Computed values

DFT-PBEsol predicts that a La atom occupying an Y lattice site (next to 3 Ge and 3 Te) in PtY8Ge3Te4 (space group R-3m, #166) (site fraction 1/16) has an average DOS within approximately ±0.4 eV of the Fermi level of 0.426 states/eV per atom.
TASK gives Rh3Mg2Si (space group Cmmm, #65) an average DOS within approximately ±0.4 eV of the Fermi level of 0.218 states/eV per atom.
DFT-HSE06 gives neutral Sc on the Bi site in Sc3P2Bi (space group P63/mmc, #194) (36-site supercell) an average DOS within approximately ±0.4 eV of the Fermi level of 0.375 states/eV per atom.
MS1 gives FeRhCaP2 (space group F222, #22) an average DOS within approximately ±0.4 eV of the Fermi level of 0.338 states/eV per atom.
r2SCAN+D3(BJ) predicts that ZrTaSeTe3 (space group P3m1) has an average DOS within approximately ±0.4 eV of the Fermi level of 0.407 states/eV per atom.
DFT-PBEsol predicts that a neutral Al monovacancy in Al3RhNb2 (space group P63/mmc, #194) (36-site supercell) has an average DOS within approximately ±0.4 eV of the Fermi level of 0.654 states/eV per atom.
optB88-vdW predicts that a N atom occupying an O lattice site in Ti2OF5 (space group Imm2, #44) (site fraction 1/4) has an average DOS within approximately ±0.4 eV of the Fermi level of 0.373 states/eV per atom, a DOS spin polarization near E_F of 55.75 %, a cell spin magnetic moment of 2.98 μB and a largest local spin magnetic moment μ_spin of 0.439 μB.
DFT-PBEsol gives MgMoF6 (space group R-3) (remark: doubtful: the average over energy may be far from the value at the Fermi level itself, and can even change the other way) an average DOS within approximately ±0.4 eV of the Fermi level of 0.503 states/eV per atom.
TASK gives RhSrF6 (space group R-3m, #166) an average DOS within approximately ±0.4 eV of the Fermi level of 0.514 states/eV per atom, a DOS spin polarization near E_F of -92.65 % and a largest local spin magnetic moment μ_spin of 0.690 μB.
DFT-r2SCAN predicts that Co3RuLa2 (space group P63/mmc, #194) has an average DOS within approximately ±0.4 eV of the Fermi level of 1.236 states/eV per atom, a shear modulus (VRH average) of 26.21 GPa, an isotropic Young's modulus in the Voigt–Reuss–Hill (VRH) scheme of 73.07 GPa, a C11 of 144.8 GPa, a C12 of 75.25 GPa and a C13 of 111.8 GPa.
DFT-HSE06 predicts that neutral Ag on the Co site in AgCo4Se8 (space group I-4m2, #119) (26-site supercell) has an average DOS within approximately ±0.4 eV of the Fermi level of 0.331 states/eV per atom.
DFT-HSE06 predicts that Ge substituting for Tl in Li3Tl (space group Fm-3m) (1 in 8) has an average DOS within approximately ±0.4 eV of the Fermi level of 0.329 states/eV per atom.
optB88-vdW predicts that a neutral Ge monovacancy (site 3 of 4) in SnGe4 (space group C2/m, #12) (30-site supercell) has an average DOS within approximately ±0.4 eV of the Fermi level of 0.244 states/eV per atom.
DFT-PBEsol gives CdSiAs2 (space group P-4m2, #115) an average DOS within approximately ±0.4 eV of the Fermi level of 0.166 states/eV per atom.
DFT-PBEsol gives SnPt3La2Si4 (space group C222, #21) an average DOS within approximately ±0.4 eV of the Fermi level of 0.296 states/eV per atom.
DFT-PBEsol predicts that a Cu atom occupying a vanadium lattice site (6-fold site) in V3B2 (space group P4/mbm, #127) (16.7% Cu doping) has an average DOS within approximately ±0.4 eV of the Fermi level of 0.630 states/eV per atom.